At the r²SCAN level, an O atom (bonded to 2 In and 1 Zn; to 2 In, 1 Ga and 1 Zn without the defect; 2.72 Å from the defect) at an O vacancy (charge +2; the missing O was bonded to 1 In, 1 Ga and 1 Zn; nearest metals Ga at 2.1 Å, In at 2.4 Å, Zn at 2.4 Å, Zn at 2.8 Å and In at 3.2 Å) in InGaZnO$_4$ in a low-density amorphous state at 5.24 g/cm³ (remark: not checked against measurements; a learned potential made the glass; without the cell's charged background, about 0.2 eV higher per unit of positive charge; with the core hole its sign may differ) shows an initial-state O 1s binding-energy shift (relative to its element's mean in the defect-free film) of 0.16 eV and an initial-state O 1s binding-energy shift (relative to the same atom without the defect) of 0.32 eV.